First-principles data

Task: estimate the rev-vdW-DF2 result for the dissociation of adsorbed CH2 into adsorbed CH and H on the Al/Ir-terminated IrAl(110) surface (remark: this method missed its lab check).
Answer: activation barrier from the adsorbed reactant 0.59 eV

Q: What does DFT (r2SCAN) give for a fluorine-for-oxygen substitution (F_O) in cubic Sc2O3 (space group Ia-3, no. 206) (remark: this charge state isn't settled)?
A: The distance from the F atom to its nearest neighbour, Sc (charge 0) is 2.18 Å, the displacement of the F atom from the lattice site (charge 0) is 0.05 Å, the distance from the F atom to its nearest neighbour, Sc (charge -1) is 2.10 Å and the displacement of the F atom from the lattice site (charge -1) is 0.27 Å.

Q: What does DFT (r2SCAN) give for an O atom (neighbours Ga at 1.87 Å (which has 5 O), In at 2.05 Å (5 O), In at 2.14 Å (6 O); 1.94 Å from the defect) at an O vacancy (charge +2; the missing O was bonded to 3 In; nearest metals In at 2.3 Å, In at 2.5 Å, In at 2.7 Å, In at 3.2 Å and Ga at 3.5 Å) in a-InGaZnO4 (cooling rate 270 K/ps) (remark: such values missed their lab check; a learned potential made the glass)?
A: The quadrupole coupling C_Q of ¹⁷O is -4.76 MHz and the field-gradient asymmetry η is 0.73.

Task: estimate the optB88-vdW//rev-vdW-DF2 result for Ru(CH3C(CH2)CH3)Cl3* on Al-terminated RuAl(100) (remark: the same calculation in rev-vdW-DF2 missed its lab check).
Answer: formation energy (against Ru(s), CH4(g), HCl(g) and H2(g)) -1.89 eV

Task: estimate the HSE06 on r2SCAN geometries result for SiGe (space group F-43m) doped with 8.7×10²⁰ cm⁻³ C occupying 3.7% of the Si sublattice (chemically ordered alloy, periodic neutral impurities, r2SCAN lattice of the undoped host, spin-orbit coupling neglected) (remark: not checked against measurements; other states lie between the host-like edges).
Answer: calculated gap between the doped cell's filled and empty bands (at the sampled k-points) 0.598 eV

Task: estimate the HSE06 on r2SCAN+rVV10 geometries result for B-doped rocksalt AlN with 12.5% of the cation sites substituted (zero pressure, one Al42B6N48 SQS) (remark: not checked against measurements).
Answer: highest filled level relative to the wurtzite phase's (aligned at the anions) 0.77 eV and lowest empty level relative to the wurtzite phase's (aligned at the anions) -0.37 eV

Task: estimate the hybrid DFT (HSE06) result for W on Se's site beside a vacancy of Se in the same plane in free-standing monolayer 2H-WSe2 (remark: such sites, shapes and spins missed their lab check).
Answer: net spin moment (charge +2) 0.0 μB, net spin moment (charge +1) 1 μB, net spin moment (charge 0) 0.0 μB and net spin moment (charge -1) 1 μB

Task: estimate the DFT (r2SCAN) result for Sr on Hf's site in monoclinic HfO2 (space group P21/c) (net spin 0 μB at charge 0 and 1 μB at charge -1, in a metastable form at charge -1) (remark: one charge is never the lowest (negative U); one vibration describes it poorly; from an extrapolated curve; such values missed their lab check).
Answer: Huang Rhys factor (charge 0, from the geometry of charge -1) 63

Task: estimate the LAK on r2SCAN geometries result for a Zn atom (bonded to 4 O; 3.06 Å from the defect) at interstitial H (charge -1; as a hydroxyl; nearest metals Zn at 2.4 Å, Zn at 2.5 Å, In at 2.6 Å, In at 2.6 Å and In at 2.7 Å) in amorphous mixed oxide of indium, gallium and zinc in the atomic proportions 2:1:3 (remark: such values missed their lab check; a learned potential made the glass; metals trap two of the electrons, and in HSE06 such forms are almost never as stable as charge +1; includes a lasting rearrangement of the glass).
Answer: quadrupole coupling C_Q of ⁶⁷Zn 13.4 MHz

Task: estimate the transition-state theory on r2SCAN+rVV10 result for the reaction Si-N + NH3 → Si-NH2 + H-N of one molecule with one Si-N bond in Si4O5N2 (amorphous) (one 1.81 Å Si-N bond singled out for a low TS, attacked Si center bearing 2 O and 2 N, outgoing N attached to 3 Si with its other bonds 86° and 150° from the one that breaks) (remark: not checked against measurements; a learned potential made the glass; other bonds change too; includes the molecule's move from another atom, where it may react more easily; no tunnelling or back reaction).
Answer: log10 of the prefactor in s⁻¹ (including the zero-point term, 25 °C) 13.3, log10 of the rate constant in s⁻¹ (once the molecule is beside the bond, 400 °C) 4.6, log10 of the prefactor in s⁻¹ (including the zero-point term, 400 °C) 12.9, log10 of the rate constant in s⁻¹ (once the molecule is beside the bond, 900 °C) 8.0 and log10 of the prefactor in s⁻¹ (including the zero-point term, 900 °C) 12.7

Task: estimate the ωB97M-V//ωB97X-D3(BJ) result for gaseous Al(O2CH)2⁻ (rearranged, anion of: bis(formato)aluminium).
Answer: ground-state spin multiplicity 1

Q: What does HSE06-D3//r2SCAN+rVV10 give for NH2 on the Ge(100)-(2×1):H surface, one H on every dimer atom (coverage 0.78 per nm², reacted: NH3 (with H from the surface, unbound)) (remark: not checked against measurements; other products may be lower)?
A: The reactive adsorption energy from the gas (negative if exothermic) is -2.00 eV.